HfMo3S6Te2 [P3m1] by r²SCAN+D3(BJ) => lowest zone-center optical phonon frequency (negative if imaginary) 15.29 cm⁻¹
SrBi2Ga2O7 [R32], on the lattice of SrBi2Al2O7 by hybrid DFT (HSE06) => computed direct gap Eg,dir 4.500 eV
Ni3YZn2 [P6/mmm] by DFT (r2SCAN) (remark: without LO-TO splitting) => ω_max(Γ) 305 cm⁻¹
CsRbLi4Sb2 [Pmm2] by DFT-PBEsol (remark: doubtful) => average high-frequency dielectric constant 6.706, long-wavelength index of refraction (isotropic average) 2.590
Cs2I4Se [I4/mmm], (001)-plane biaxial strain: -1.2% by optB88-vdW (remark: without LO-TO splitting) => ω_max(Γ) 144 cm⁻¹
CuHf2Ir [Fm-3m] by DFT (r2SCAN) => density of electronic states g(E) within roughly 0.2 eV on either side of the Fermi level 0.607 states/eV per atom, mean Fermi speed 4.162 10⁵ m/s
AlBi2O6Sc [R3] by PET-OMAD-S (machine-learned potential) => vt (polycrystal) 2.671 km s⁻¹, θD from elastic constants 385.2 K
B4HfY [Pmmm] by optB88-vdW => density of electronic states g(E) within roughly 0.2 eV on either side of the Fermi level 0.205 states/eV per atom
Mn [R-3m], (0001)-plane biaxial strain: -1% by hybrid DFT (HSE06) => lowest zone-center optical phonon frequency (negative if imaginary) 62.05 cm⁻¹
ZrRhPdCu [Pmmm], on the lattice of ZrRhPdAu by PET-OMat-S (machine-learned potential) (remark: without LO-TO splitting) => ω_max(Γ) 174 cm⁻¹
GeSi [P63mc] by PET-OMat-S (machine-learned potential) => lowest zone-center optical phonon frequency (negative if imaginary) 52.01 cm⁻¹
SbTe2 [C2/m], cell parameters taken from AsTe2 by DFT (r2SCAN) => nearest-neighbor distance averaged over all atoms 2.883 angstrom, mean Sb-site bond distance (CN = 5) 2.980 angstrom
TaAl [P63/mmc] by DFT (r2SCAN) => density of electronic states g(E) within roughly 0.2 eV on either side of the Fermi level 0.441 states/eV per atom, mean Fermi speed 6.186 10⁵ m/s, Voigt–Reuss–Hill shear modulus 103.4 GPa, Young's modulus (Voigt–Reuss–Hill average) 257.0 GPa, C11 297.0 GPa, C12 125.0 GPa
TaTiC2 [P-6m2] by WC => formation energy -0.13 eV per atom
F6HfV [Fm-3m] by SCAN => largest on-site spin moment 2.681 μ_B
AuO4S [I-4] by DFT-PBEsol (remark: without LO-TO splitting) => ω_max(Γ) 1000 cm⁻¹
Cu4Mg2PtRh [I4/mmm] by PET-OMat-S (machine-learned potential) => incompressibility 125 GPa
Pb4SrY [I-4m2] by DFT-PBEsol => formation energy -0.22 eV per atom
CdMgTe2 [P-4m2], at a pressure of 1 GPa by hybrid DFT (HSE06) => V/N 33.6 Å³/atom
Y2CN2O2 [P-3m1] by DD-PBE0 => computed VBM–CBM gap 6.04 eV
Cd3ZnSe4 [P3m1], on the lattice of Cd3ZnS4 by GW (G0W0@HSE06) => computed VBM–CBM gap 2.23 eV
Ge3O8Sn [Immm] by DFT (r2SCAN) => largest normal-mode wavenumber at the simulation cell's Brillouin-zone center 855.1 cm⁻¹, enthalpy of mixing ΔH_mix from the P42/mnm end members GeO2 and SnO2 42.49 meV/atom
GaSe [Cm] by HSE06+D3(BJ) => computed VBM–CBM gap 1.33 eV; vs observed: GaSe (ε): band gap 2.0 eV (298 K, direct)
HfO4Ti [P2/c] by DFT (r2SCAN) => density 6.357 g/cm^3, nearest-neighbor distance averaged over all atoms 1.951 angstrom, cell parameter a 5.474 angstrom, b-axis lattice constant 5.486 angstrom, cell length c 5.733 angstrom, lattice angle β of the conventional cell 118.2 deg; vs observed: HfO4Ti (Pbcn): density 7.21 g/cm³